We ran HSE06 hybrid DFT on Ge on Si's site next to interstitial H in α-quartz SiO2 (P3221) (charge 0, spin 1/2, about C1 symmetry, nucleus: H with 1 O at 0.97 Å, part of the defect, 2.79 Å from the atom with the most spin) (remark: this charge is never the stable one) and found that its ¹H principal hyperfine coupling constant (smallest in magnitude) is -0.80 MHz, its intermediate-magnitude principal value of the ¹H hyperfine tensor is -2.25 MHz and its strongest principal component of the ¹H hyperfine interaction is 3.40 MHz. When a Ga atom (neighbours O at 1.82, 1.83 and 1.84 Å; H at 1.67 Å; nearest metal Ga at 3.18 Å; 1.67 Å from the defect) at an O vacancy holding one H (charge +1; as H on metal; the missing O was bonded to 2 In and 1 Ga; nearest metals Ga at 1.9 Å, In at 2.1 Å, In at 2.5 Å, Ga at 3.3 Å and In at 3.7 Å) in InGaZnO4 (amorphous, low density, 4.75 g/cm³) is calculated with r²SCAN ΔSCF (remark: not checked against measurements; a learned potential made the glass; without the cell's charged background, about 0.2 eV higher per unit of positive charge), the Ga 2p binding energy relative to the average for gallium in the defect-free film is 0.50 eV.